Calculated properties

Within r2SCAN, La5Sn in C2/m is found to have a volume of 33.7 Å3/atom.

Na2EuSiO4 in I-42m was studied in r²SCAN shifted to the HSE06 gap, where its ordinary index no at 589 nm (E ⊥ c) equals 1.69 and its refractive index for 589 nm light polarised parallel to the c-axis equals 1.72.

Ca3CeTh2P6 in No. 12 was studied in r²SCAN+rVV10, where its Bader partial charge averaged over Ca sites equals 1.46 e, its Bader partial charge averaged over Ce sites equals 1.73 e, its Bader partial charge averaged over Th sites equals 2.08 e and its Bader partial charge averaged over P sites equals -1.71 e.

BiSn4Te7 in No. 164 was studied in r²SCAN+rVV10, where its interband contribution to ε2 at 0.5 eV equals 55, its interband contribution to ε2 at 0.75 eV equals 27, its interband contribution to ε2 at 1 eV equals 13, its interband contribution to ε2 at 1.25 eV equals 11, its interband contribution to ε2 at 1.5 eV equals 13 and its interband contribution to ε2 at 2 eV equals 29.

Within r²SCAN+rVV10, NbTe2 in R3m is found to have a logarithmic volume derivative of the magnetic moment of 1.85 and a K of 28.7 GPa.

Within HSE06, LaMnO4 in I41/amd is found to have a maximum absolute site-projected moment within Mn spheres of 1.54 μB.

Y6SbP2Te3 in No. 12 was studied in r²SCAN+rVV10, where its N(EF) including spin-orbit coupling equals 0.29 per eV per atom.

AuGaTe in No. 14 was studied in HSE06, where its calculated band-gap energy equals 0.55 eV.

RbTlBe2F6 in No. 74 was studied in r2SCAN, where its E_form equals -3.10 eV per atom.

Ho4Rh7Ge6 in No. 229 was studied in r2SCAN, where its number of 5d electrons per holmium atom in filled states equals 2.1, its occupied Ho 5d band center relative to the Fermi level equals -3.12 eV, its number of 4d electrons per rhodium atom in filled states equals 8.3, its occupied Rh 4d band center relative to the Fermi level equals -2.71 eV, its number of 4s electrons per germanium atom in filled states equals 1.3 and its occupied Ge 4s band center relative to the Fermi level equals -9.13 eV.

IrSb2 in No. 14 was studied in r2SCAN, where its first-order pressure coefficient of the electronic gap equals 23.4 meV/GPa, its calculated band gap volume deformation potential equals -2.98 eV, its calculated hydrostatic deformation potential of the lowest direct gap (dE/d ln V) equals -2.63 eV and its K equals 128 GPa.

ScZrGa in No. 194 was studied in r2SCAN, where its ratio of absorption cross-section to particle volume for a small sphere suspended in water at wavelengths of 400 to 700 nm equals 15 μm²/μm³ and its ratio of absorption cross-section to particle volume for a small sphere suspended in water at wavelengths of 700 to 1350 nm equals 5.3 μm²/μm³.

Within r2SCAN, SrNiIn5 in No. 123 is found to have an electronic DOS at the Fermi energy of 0.40 per eV per atom.

Within r2SCAN, Ag3Bi3GeS8 in No. 166 is found to have an electron density-of-states effective mass of 1.1 m_e, a 300 K effective density of conduction-band states NC of 2.8e+19 cm⁻³, a splitting between the lowest and second-lowest conduction bands of 0.45 eV, a hole effective mass of 0.36 m_e, a density of states effective mass of holes of 1.2 m_e and an effective valence band density of states (300 K) of 3.1e+19 cm⁻³.

Within r2SCAN, Ti2Mn4Ga3 in No. 12 is found to have an electronic DOS at the Fermi energy of 0.24 per eV per atom.

Ti4MnIr in No. 123 was studied in r2SCAN, where its perceptual lightness L* equals 80, its colour parameter a* equals -1, its CIE 1976 b* coordinate equals 5 and its chroma C* equals 5.

Within r2SCAN, Zr3TiRh2 in No. 99 is found to have a calculated band-gap energy of 0.00 eV.

Within r²SCAN+rVV10, cesium strontium iodide in No. 63 is found to have a NN Sr–I separation of 3.23 Å and a NN Cs–I separation of 3.83 Å.

Within r²SCAN+U shifted to the HSE06 gap, MgMnO2 in No. 11 is found to have a refractive index at 589 nm for light polarized at 44° to a of 1.91, a refractive index nb at 589 nm of 1.93 and a n(589 nm) at 24° from c of 1.94.

Within r²SCAN+rVV10, C14H11KO4 in No. 15 is found to have a shear modulus μ of 6.3 GPa, a modulus of elasticity of 16.6 GPa, a Poisson's ratio ν of 0.31, a calculated density of 1.58 g/cc, a K of 13.1 GPa and a universal elastic anisotropy (AU) of 4.0.

Sc5ZrIn6 in No. 71 was studied in r2SCAN, where its NN Sc–In separation equals 3.13 Å and its NN Zr–In separation equals 3.15 Å.

TmTiO3Cl in No. 12 was studied in r2SCAN, where its Bader partial charge averaged over Tm sites equals 2.21 e, its Bader partial charge averaged over Ti sites equals 2.34 e, its Bader partial charge averaged over O sites equals -1.26 e and its Bader partial charge averaged over Cl sites equals -0.77 e.

Within r2SCAN, Nb2FeB2 in No. 127 is found to have an E_form of -0.66 eV per atom.

Within r²SCAN+rVV10, RaPrCuS3 in No. 63 is found to have a NN Cu–S separation of 2.34 Å, a NN Pr–S separation of 2.80 Å and a NN Ra–S separation of 3.22 Å.

AgAuAl2Te4 in No. 82 was studied in r²SCAN+rVV10, where its mean Ag Bader volume equals 24.6 Å3, its mean Au Bader volume equals 29.1 Å3, its mean Al Bader volume equals 8.6 Å3 and its mean Te Bader volume equals 42.0 Å3.

Cs3NaMn2Cl9 in No. 164 was studied in r²SCAN+U+rVV10, where its calculated energy gap for the semiconducting spin direction equals 4.38 eV.

Within r2SCAN, La2NiRh2Si3 in No. 38 is found to have a Bader partial charge averaged over La sites of 1.52 e, a Bader partial charge averaged over Ni sites of -0.72 e, a Bader partial charge averaged over Rh sites of -0.94 e and a Bader partial charge averaged over Si sites of -0.15 e.

Within r2SCAN, La2InSn in No. 74 is found to have an E_form of -0.76 eV per atom.

Within r2SCAN, CaPt3Ga4 in No. 123 is found to have an unscreened Drude plasma energy of 6.08 eV, a smallest principal value of unscreened ħω_p of 5.35 eV, a lowest volume plasmon energy Ep of 14.42 eV, a −ε1/ε2 at 633 nm of 1.5, a percentage of solar radiation absorbed by an opaque slab of 26 % and a T_vis of a 10 nm film of 42 %.

Sc9MgZr2 in No. 123 was studied in r2SCAN, where its total magnetic moment per atom equals 0.15 Bohr magnetons per atom.

Within r2SCAN, La2Zn5Si3 in No. 99 is found to have a volume of 18.6 Å3/atom.

Zr2Mn3Fe in No. 40 was studied in r2SCAN, where its volume equals 16.0 Å3/atom.